First-principles data

DFT (PBEsol) run on orthorhombic RhSi (rhodium silicide) (Pnma), Co_Rh (remark: it's magnetic in only some functionals) finished: on-site magnetic moment of the Co point defect, component along the net moment of the supercell = 0.00 μB